Q: What does harmonic transition-state theory on RPBE//rev-vdW-DF2 give for SiH2I2(ads) → SiHI2(ads) + H(ads) on Ni-terminated δ-Ni2Si(100) (axes b < a < c), Cl-precovered at 5.7 nm⁻² (simulation cell of 1.05 nm² in the surface plane) (remark: an adsorbed state may be short-lived; it may split as it lands)?
A: The log10 of the forward rate constant in s⁻¹ (200 °C) is 10.6, the log10 of the forward rate constant in s⁻¹ (300 °C) is 11.0 and the log10 of the forward rate constant in s⁻¹ (400 °C) is 11.2.

Task: estimate the optB88-vdW//rev-vdW-DF2 result for NH3-covered Al/Ru-terminated RuAl(110) (simulation cell of 1.01 nm² in the surface plane) (remark: not checked against measurements; at best metastable in rev-vdW-DF2).
Answer: mean adsorption energy per adsorbate (negative if bound) (6.9 per nm²) -0.61 eV